With DFT-r2SCAN, we obtain for TaHfC2 [P4/mmm, #123] a formation enthalpy of -0.90 eV atom⁻¹. With r2SCAN+U, we obtain for V2RhCrCa4O12 [P-1, #2] a formation enthalpy of -2.69 eV atom⁻¹. With r2SCAN+rVV10, we obtain for Mg4InGa3Sb4Se4 [Pm] a formation enthalpy of -0.77 eV atom⁻¹. Calculations on MoCr2Ba3O9 [P63/mmc, #194] with r2SCAN+U yield a formation enthalpy of -2.74 eV atom⁻¹. With DFT-r2SCAN, we obtain for FeSi2 (iron disilicide) [P4/mmm, #123] a formation enthalpy of -0.21 eV atom⁻¹. Experiment gives FeSi2 (P4/mmm) a formation enthalpy of -0.269 eV/atom (tetragonal). With DFT-r2SCAN, we obtain for Al2GaNi2 [I4mm, #107] a formation enthalpy of -0.45 eV atom⁻¹. With DFT-r2SCAN, we obtain for Na2Cr3Hf4Si3O24 [P-1] a formation enthalpy of -2.74 eV atom⁻¹. Calculations on In3Te2S [Imm2, #44] with DFT-r2SCAN yield a formation enthalpy of -0.42 eV atom⁻¹. Calculations on HgMg2Te3 [Cc, #9] with r2SCAN+rVV10 yield a formation enthalpy of -0.73 eV atom⁻¹. Calculations on YBeAl [P-6m2] with DFT-r2SCAN yield a formation enthalpy of -0.30 eV atom⁻¹. With r2SCAN+D4, we obtain for RhTe (rhodium monotelluride) [R-3m, #166] a formation enthalpy of -0.16 eV atom⁻¹. Calculations on LaPt2B [P6222] with DFT-r2SCAN yield a formation enthalpy of -1.00 eV atom⁻¹. Calculations on Zr3Sc2N4 [P-3m1, #164] with DFT-r2SCAN yield a formation enthalpy of -1.85 eV atom⁻¹. With r2SCAN+D4, we obtain for SiS (silicon(II) sulfide) [Pnma, #62] a formation enthalpy of -0.13 eV atom⁻¹. With DFT-r2SCAN, we obtain for Bi3Ba4KO [I4/mcm, #140] a formation enthalpy of -1.48 eV atom⁻¹. With DFT-PBEsol, we obtain for Sc5Si9 [Amm2] a formation enthalpy of -0.62 eV atom⁻¹. Calculations on Tl2Sb2O(PO4)2 [C2/c] with DFT-r2SCAN yield a formation enthalpy of -1.81 eV atom⁻¹. Calculations on antifluorite dimagnesium stannide with DFT-r2SCAN yield a formation enthalpy of -0.26 eV atom⁻¹. When it is measured, the formation enthalpy is -76.57 kJ/mol. Calculations on Ru2B [Pnnm] with DFT-HSE06 yield a formation enthalpy of -0.04 eV atom⁻¹. With DFT-HSE06, we obtain for Ga3ZnCd2As3S3 [Pmm2, #25] a formation enthalpy of -0.62 eV atom⁻¹. Calculations on Hf2CCl2 [P-3m1, #164] with DFT-r2SCAN yield a formation enthalpy of -1.67 eV atom⁻¹. With DFT-r2SCAN, we obtain for Al2TlRbO4 [Pbca, #61] a formation enthalpy of -2.56 eV atom⁻¹. Calculations on BeHfN2 [P3m1] with DFT-r2SCAN yield a formation enthalpy of -1.45 eV atom⁻¹. Calculations on Sr5Ge2N6 [C2/c, #15] with DFT-r2SCAN yield a formation enthalpy of -0.81 eV atom⁻¹.